Computed values

## C (carbon) in Fd-3m, ε_biax = +3.6% in the (001) plane
LCBOP (force field) results
lowest q = 0 optical phonon frequency ν_opt (minus sign if imaginary): 717.0 cm⁻¹

## TlSbS2 (thallium antimony sulfide) in R-3m
GGA-PBEsol results
lowest q = 0 optical phonon frequency ν_opt (minus sign if imaginary): 48.09 cm⁻¹